crystal & case & theory & remark & result \\
\hline
aqueous cleavage of the Si-Si bond of SiH(OH)-SiH2 in the ring SiH(OH)(SiH2)5 (a cluster model of amorphous silicon) by F⁻ & with 3 extra explicit water molecules and 1 M etchant, via an associative route & ωB97M-V/SMD//B3LYP-D4 & this method missed its lab check; the change with temperature is unreliable; rough, as its top isn't a saddle & Gibbs free energy barrier at 80 °C (largest rise from the reactants or any preceding minimum) 55.4 kJ/mol; log10 of the Eyring rate constant per bond (s⁻¹) at 80 °C and 1 M etchant 4.7 \\
Si–Ge bond cleavage in Si(OH)3-Ge(SiH3)3 (a cluster model of SiGe) by OH⁻ in aqueous solution & with 3 extra explicit water molecules and 1 M etchant, via an associative route & ωB97M-V/SMD//B3LYP-D4 & this method missed its lab check; the change with temperature is unreliable; ωB97M-V's barriers for Ge and SiGe are far above those from measured etch rates & Gibbs free energy barrier at 80 °C (largest rise from the reactants or any preceding minimum) 57.1 kJ/mol; log10 of the Eyring rate constant per bond (s⁻¹) at 80 °C and 1 M etchant 4.4 \\
cleavage of the Si–O bond by HF in water for the SiF3-OSi(OH)3 cluster model of SiO2 & microsolvated with 1 extra H2O, 1 mol·L⁻¹ etchant, associative (via adduct) & ωB97M-V/SMD//B3LYP-D4 & this method missed its lab check; the change with temperature is unreliable; rough, as its top isn't a saddle & Gibbs free energy barrier at 80 °C (largest rise from the reactants or any preceding minimum) 44.2 kJ/mol; log10 of the Eyring rate constant per bond (s⁻¹) at 80 °C and 1 M etchant 6.3 \\
aqueous cleavage of the Si-Si bond of SiH(OSiH3)2-SiH3 (a cluster model of silicon's native oxide) by water (helped by H3PO4) & with 3 extra explicit water molecules and 1 M etchant, via an associative route & ωB97M-V/SMD//B3LYP-D4 & this method missed its lab check; the change with temperature is unreliable & Gibbs free energy barrier at 80 °C (largest rise from the reactants or any preceding minimum) 118.4 kJ/mol; log10 of the Eyring rate constant per bond (s⁻¹) at 80 °C and 1 M etchant -4.6; Gibbs free energy barrier at 160 °C (largest rise from the reactants or any preceding minimum) 135.2 kJ/mol; log10 of the Eyring rate constant per bond (s⁻¹) at 160 °C and 1 M etchant -3.4 \\
attack of HF2⁻, accompanied by NH4⁺, that cleaves the Si–N bond of Si(CH3)3-NHSiH3 (a molecular model of SiCN) in water & 3 extra explicit H2O, [preassociated etchant] = 1 M, direct route, no adduct & ωB97M-V/SMD//B3LYP-D4 & this method missed its lab check; the change with temperature is unreliable; ωB97M-V's Si-N barriers are far below those from measured etch rates & Gibbs free energy barrier at 80 °C (largest rise from the reactants or any preceding minimum) 72.0 kJ/mol; log10(k_Eyring/s⁻¹) per bond at 80 °C with 1 mol/L pre-associated etchant 2.2 \\
the aqueous oxidation of the Si-Si bond of SiF2-Si on an edge of a ten-atom cage cut from silicon and capped with H, as on a (100) face (a cluster model of silicon) by H2O2 with NH3 & 3 further explicit waters, etchant at 1 mol/L, its parts already together, multistep oxidation & ωB97M-V/SMD//B3LYP-D4 & this method missed its lab check; the change with temperature is unreliable & Gibbs free energy barrier at 80 °C (largest rise from the reactants or any preceding minimum) 41.9 kJ/mol; log10(k_Eyring/s⁻¹) per bond at 80 °C with 1 mol/L pre-associated etchant 6.7 \\
the aqueous cleavage of the Si-N bond of SiH(OH)2-NHSiH3 (a cluster model of silicon nitride) by HO2⁻ (keeping its O-O bond) & 3 further explicit waters, etchant at 1 mol/L, associative path & ωB97M-V/SMD//B3LYP-D4 & this method missed its lab check; the change with temperature is unreliable; ωB97M-V's Si-N barriers are far below those from measured etch rates & Gibbs free energy barrier at 80 °C (largest rise from the reactants or any preceding minimum) 37.4 kJ/mol; log10 of the Eyring rate constant per bond (s⁻¹) at 80 °C and 1 M etchant 7.3 \\
Si–Si bond scission by NH2O⁻ in water for the silicon model cluster SiH(SiH3)F–SiH3 & with 3 extra explicit water molecules and 1 M etchant, via an associative route & ωB97M-V/SMD//B3LYP-D4 & this method missed its lab check; the change with temperature is unreliable & Gibbs free energy barrier at 80 °C (largest rise from the reactants or any preceding minimum) 53.4 kJ/mol; log10 of the Eyring rate constant per bond (s⁻¹) at 80 °C and 1 M etchant 5.0 \\
Si–Si bond scission by HF2⁻ in water for the silicon model cluster Si(SiH3)F2–SiH3 & microsolvated with 1 extra H2O, 1 mol·L⁻¹ etchant, associative (via adduct) & ωB97M-V/SMD//B3LYP-D4 & this method missed its lab check; the change with temperature is unreliable; with so few waters the barrier may be far off & Gibbs free energy barrier at 80 °C (largest rise from the reactants or any preceding minimum) 58.8 kJ/mol; log10 of the Eyring rate constant per bond (s⁻¹) at 80 °C and 1 M etchant 4.2 \\
Si–Si bond scission by HF2⁻ in water for the silicon model cluster Si(OH)3–SiH2SiH3 & with 3 extra explicit water molecules and 1 M etchant, via an associative route & ωB97M-V/SMD//B3LYP-D4 & this method missed its lab check; the change with temperature is unreliable & Gibbs free energy barrier at 80 °C (largest rise from the reactants or any preceding minimum) 61.8 kJ/mol; log10 of the Eyring rate constant per bond (s⁻¹) at 80 °C and 1 M etchant 3.7 \\
the aqueous cleavage of the Si-Cl bond of SiH3-Cl by HF & 3 further explicit waters, etchant at 1 mol/L, associative path & ωB97M-V/SMD//B3LYP-D4 & this method missed its lab check; the change with temperature is unreliable & Gibbs free energy barrier at 80 °C (largest rise from the reactants or any preceding minimum) 35.5 kJ/mol; log10 of the Eyring rate constant per bond (s⁻¹) at 80 °C and 1 M etchant 7.6 \\
the aqueous cleavage of the Si-N bond of Si(NH2)(OH)2-NHSiH3 (a cluster model of silicon nitride) by H2PO4⁻ & 3 further explicit waters, etchant at 1 mol/L, associative path & ωB97M-V/SMD//B3LYP-D4 & this method missed its lab check; the change with temperature is unreliable; probably overstates the barrier, as another protonated group would leave first; ωB97M-V's Si-N barriers are far below those from measured etch rates & Gibbs free energy barrier at 80 °C (largest rise from the reactants or any preceding minimum) 39.4 kJ/mol; log10 of the Eyring rate constant per bond (s⁻¹) at 80 °C and 1 M etchant 7.0; Gibbs free energy barrier at 160 °C (largest rise from the reactants or any preceding minimum) 50.6 kJ/mol; log10 of the Eyring rate constant per bond (s⁻¹) at 160 °C and 1 M etchant 6.9 \\
SiF3-Si(SiH3)(GeH3)2 SiGe cluster model with its Si-Si bond oxidized by HO2⁻ in aqueous solution & 1 M etchant, +3 explicit H2O, multi-step oxidation & ωB97M-V/SMD//B3LYP-D4 & this method missed its lab check; the change with temperature is unreliable & Gibbs free energy barrier at 80 °C (largest rise from the reactants or any preceding minimum) 39.6 kJ/mol; log10 of the Eyring rate constant per bond (s⁻¹) at 80 °C and 1 M etchant 7.0 \\
the aqueous cleavage of the Ta-O bond of TaO(OH)2-OTaO(OH)2 (a cluster model of Ta2O5) by F⁻ & 3 further explicit waters, etchant at 1 mol/L, a path on which the metal first binds the new group & ωB97M-V/SMD//B3LYP-D4 & this method missed its lab check; the change with temperature is unreliable; the metal has fewer neighbors than in many solids, so may react far more easily than its film; the metal may hold too few waters; ωB97M-V's barriers on metals are below measured ones; forms with a further bridge, which can be much lower, were left out & Gibbs free energy barrier at 80 °C (largest rise from the reactants or any preceding minimum) 62.4 kJ/mol; log10 of the Eyring rate constant per bond (s⁻¹) at 80 °C and 1 M etchant 3.6 \\
the aqueous oxidation of the Ge-Si bond of GeH2F-SiH3 (a cluster model of SiGe) by HO2⁻ & 3 further explicit waters, etchant at 1 mol/L, multistep oxidation & ωB97M-V/SMD//B3LYP-D4 & this method missed its lab check; the change with temperature is unreliable; counts from a minimum that may not be reached; ωB97M-V's barriers for Ge and SiGe are far above those from measured etch rates & largest free energy barrier at 80 °C measured from the reactants or any preceding on- or off-pathway minimum 38.5 kJ/mol; log10 of the Eyring rate constant per bond (s⁻¹) at 80 °C and 1 M etchant 7.2 \\
F⁻-induced Si–N bond scission in SiF3-NHSiH3 (a cluster representing silicon nitride) in water & with 4 extra explicit water molecules and 1 M etchant, via an associative route & ωB97M-V/SMD//B3LYP-D4 & this method missed its lab check; the change with temperature is unreliable; ωB97M-V's Si-N barriers are far below those from measured etch rates & Gibbs free energy barrier at 80 °C (largest rise from the reactants or any preceding minimum) 47.8 kJ/mol; log10 of the Eyring rate constant per bond (s⁻¹) at 80 °C and 1 M etchant 5.8 \\
aqueous oxidation of the Si-H bond in Si(OH)3-H by H2O2 with HF & multi-step oxidation pathway, 3 extra explicit waters, 1 mol L⁻¹ pre-associated etchant & ωB97M-V/SMD//B3LYP-D4 & this method missed its lab check; the change with temperature is unreliable & Gibbs free energy barrier at 80 °C (largest rise from the reactants or any preceding minimum) 130.3 kJ/mol; log10(k_Eyring/s⁻¹) per bond at 80 °C with 1 mol/L pre-associated etchant -6.4 \\
aqueous cleavage of the Si-H bond in SiH2(SiH3)-H (Si cluster model) by HF with H3O⁺ & 3 extra explicit H2O, [preassociated etchant] = 1 M, direct route, no adduct & ωB97M-V/SMD//B3LYP-D4 & this method missed its lab check; the change with temperature is unreliable & Gibbs free energy barrier at 80 °C (largest rise from the reactants or any preceding minimum) 108.6 kJ/mol; log10(k_Eyring/s⁻¹) per bond at 80 °C with 1 mol/L pre-associated etchant -3.2 \\
attack of F⁻(aq) that cleaves the Ti–O linkage in Ti(OSiH3)2(OH)–OSiH3 (a molecular model of titanium silicate) & explicit solvation by 3 further H2O, 1 mol dm⁻³ etchant, mechanism in which the metal first coordinates the new ligand & ωB97M-V/SMD//B3LYP-D4 & this method missed its lab check; the change with temperature is unreliable; the metal has fewer neighbors than in many solids, so may react far more easily than its film; the metal may hold too few waters; ωB97M-V's barriers on metals are below measured ones; forms with a further bridge, which can be much lower, were left out & Gibbs free energy barrier at 80 °C (largest rise from the reactants or any preceding minimum) 45.8 kJ/mol; log10 of the Eyring rate constant per bond (s⁻¹) at 80 °C and 1 M etchant 6.1 \\
aqueous In–As oxidation reaction between H2O2 and the In(OH)2(H2O)–AsH2 molecular cluster model of InAs & 1 M etchant, +6 explicit H2O, multi-step oxidation & ωB97M-V/SMD//B3LYP-D4 & this method missed its lab check; the change with temperature is unreliable; probably too high, as this functional overestimates saddles with a long O-O bond; the metal has fewer neighbors than in many solids, so may react far more easily than its film; the metal may hold too few waters; ωB97M-V's barriers on metals are below measured ones & Gibbs free energy barrier at 80 °C (largest rise from the reactants or any preceding minimum) 122.7 kJ/mol; log10 of the Eyring rate constant per bond (s⁻¹) at 80 °C and 1 M etchant -5.3 \\
wet-etch cleavage of the Si-C bond of SiF3-CH2NH2 by HF2⁻ in water (cluster stand-in for an as-deposited or plasma-exposed low-k film) & with 3 extra explicit water molecules and 1 M etchant, via an associative route & ωB97M-V/SMD//B3LYP-D4 & this method missed its lab check; the change with temperature is unreliable & Gibbs free energy barrier at 80 °C (largest rise from the reactants or any preceding minimum) 122.5 kJ/mol; log10 of the Eyring rate constant per bond (s⁻¹) at 80 °C and 1 M etchant -5.3 \\
the aqueous oxidation of the Ge-Si bond of GeH(OH)2-SiH3 (a cluster model of SiGe) by H2O2 with HCl & 3 further explicit waters, etchant at 1 mol/L, its parts already together, multistep oxidation & ωB97M-V/SMD//B3LYP-D4 & this method missed its lab check; the change with temperature is unreliable; ωB97M-V's barriers for Ge and SiGe are far above those from measured etch rates & Gibbs free energy barrier at 80 °C (largest rise from the reactants or any preceding minimum) 60.2 kJ/mol; log10(k_Eyring/s⁻¹) per bond at 80 °C with 1 mol/L pre-associated etchant 4.0 \\
Si–Ge bond scission in aqueous SiH3-GeH3, a molecular model of SiGe, by H2O with the aid of NH3 & 3 additional explicit water molecules, 1 M etchant, direct pathway without adduct formation & ωB97M-V/SMD//B3LYP-D4 & this method missed its lab check; the change with temperature is unreliable; ωB97M-V's barriers for Ge and SiGe are far above those from measured etch rates & Gibbs free energy barrier at 80 °C (largest rise from the reactants or any preceding minimum) 79.5 kJ/mol; log10 of the Eyring rate constant per bond (s⁻¹) at 80 °C and 1 M etchant 1.1 \\
Si–Si scission by HF(aq) in SiH3-SiH3 (Si cluster model) & with 4 extra explicit water molecules and 1 M etchant, via an associative route & ωB97M-V/SMD//B3LYP-D4 & this method missed its lab check; the change with temperature is unreliable; a structure keeps a stray imaginary mode & Gibbs free energy barrier at 80 °C (largest rise from the reactants or any preceding minimum) 105.6 kJ/mol; log10 of the Eyring rate constant per bond (s⁻¹) at 80 °C and 1 M etchant -2.7 \\
Si-O bond breaking in Si(CH2CH2CF3)(CH3)2-OSiH3 by acid hydrolysis with aqueous H3O⁺, as a cluster model of a silylated oxide or low-k film & with 3 extra explicit water molecules and 1 M etchant, via an associative route & ωB97M-V/SMD//B3LYP-D4 & this method missed its lab check; the change with temperature is unreliable; probably too high, as the hydronium must stay beside the bond & Gibbs free energy barrier at 80 °C (largest rise from the reactants or any preceding minimum) 108.4 kJ/mol; log10 of the Eyring rate constant per bond (s⁻¹) at 80 °C and 1 M etchant -3.2; Gibbs free energy barrier at 160 °C (largest rise from the reactants or any preceding minimum) 124.0 kJ/mol; log10 of the Eyring rate constant per bond (s⁻¹) at 160 °C and 1 M etchant -2.0 \\
Si-O scission by H3PO4(aq) in Si(OH)3-OGa(OH)2(H2O) (Ga silicate cluster) & with 3 extra explicit water molecules and 1 M etchant, via an associative route & ωB97M-V/SMD//B3LYP-D4 & this method missed its lab check; the change with temperature is unreliable; the metal has fewer neighbors than in many solids, so may react far more easily than its film; the metal may hold too few waters; forms with a further bridge, which can be much lower, were left out & Gibbs free energy barrier at 80 °C (largest rise from the reactants or any preceding minimum) 59.3 kJ/mol; log10 of the Eyring rate constant per bond (s⁻¹) at 80 °C and 1 M etchant 4.1; Gibbs free energy barrier at 160 °C (largest rise from the reactants or any preceding minimum) 71.5 kJ/mol; log10 of the Eyring rate constant per bond (s⁻¹) at 160 °C and 1 M etchant 4.3 \\
reaction of Si(OSiH3)3–OSiH3 (model compound for SiO2) with H3PO4 and the H3O⁺ ion that cleaves the Si–O linkage in water & associative reaction path, 1 M etchant as a preformed complex, 3 added explicit waters & ωB97M-V/SMD//B3LYP-D4 & this method missed its lab check; the change with temperature is unreliable & Gibbs free energy barrier at 80 °C (largest rise from the reactants or any preceding minimum) 94.0 kJ/mol; log10(k_Eyring/s⁻¹) per bond at 80 °C with 1 mol/L pre-associated etchant -1.0; Gibbs free energy barrier at 160 °C (largest rise from the reactants or any preceding minimum) 112.5 kJ/mol; log10(k_Eyring/s⁻¹) per bond at 160 °C with 1 mol/L pre-associated etchant -0.6 \\
HF-induced Ge-Ge bond breaking in Ge(GeH3)(OH)2-GeH3 (a germanium cluster model) in water & cluster-continuum, 1 added explicit waters, etchant at 1 M, direct pathway without adduct intermediate & ωB97M-V/SMD//B3LYP-D4 & this method missed its lab check; the change with temperature is unreliable; ωB97M-V's barriers for Ge and SiGe are far above those from measured etch rates & Gibbs free energy barrier at 80 °C (largest rise from the reactants or any preceding minimum) 185.6 kJ/mol; log10 of the Eyring rate constant per bond (s⁻¹) at 80 °C and 1 M etchant -14.6 \\
NH3-assisted hydrolysis of the Si–C bond in Si(OH)F2-CH3 (a low-k organosilicate cluster model) in aqueous solution & with 3 extra explicit water molecules and 1 M etchant, via an associative route & ωB97M-V/SMD//B3LYP-D4 & this method missed its lab check; the change with temperature is unreliable & Gibbs free energy barrier at 80 °C (largest rise from the reactants or any preceding minimum) 159.2 kJ/mol; log10 of the Eyring rate constant per bond (s⁻¹) at 80 °C and 1 M etchant -10.7 \\
the aqueous oxidation of the In-Sb bond of In(OH)2(H2O)-SbH2 (a cluster model of InSb) by Br2 & 3 further explicit waters, etchant at 1 mol/L, multistep oxidation & ωB97M-V/SMD//B3LYP-D4 & this method missed its lab check; the change with temperature is unreliable; the metal has fewer neighbors than in many solids, so may react far more easily than its film; the metal may hold too few waters; ωB97M-V's barriers on metals are below measured ones & Gibbs free energy barrier at 80 °C (largest rise from the reactants or any preceding minimum) 29.9 kJ/mol; log10 of the Eyring rate constant per bond (s⁻¹) at 80 °C and 1 M etchant 8.5 \\
aqueous oxidation of the Si-Si bond of SiF3-SiF3 (a cluster model of silicon) by peracetic acid & 1 M etchant, +3 explicit H2O, multi-step oxidation & ωB97M-V/SMD//B3LYP-D4 & this method missed its lab check; the change with temperature is unreliable & largest free energy barrier at 80 °C measured from the reactants or any preceding on- or off-pathway minimum 18.1 kJ/mol; log10 of the Eyring rate constant per bond (s⁻¹) at 80 °C and 1 M etchant 10.2 \\
aqueous-phase scission of the tin–oxygen bond in Sn(OH)3-OSn(OH)3 (a molecular model for SnO2) by the F⁻ ion & explicit solvation by 6 further H2O, 1 mol dm⁻³ etchant, mechanism in which the metal first coordinates the new ligand & ωB97M-V/SMD//B3LYP-D4 & this method missed its lab check; the change with temperature is unreliable; rough, as its top isn't a saddle; the metal has fewer neighbors than in many solids, so may react far more easily than its film; the metal may hold too few waters; ωB97M-V's barriers on metals are below measured ones; forms with a further bridge, which can be much lower, were left out & Gibbs free energy barrier at 80 °C (largest rise from the reactants or any preceding minimum) 45.5 kJ/mol; log10 of the Eyring rate constant per bond (s⁻¹) at 80 °C and 1 M etchant 6.1 \\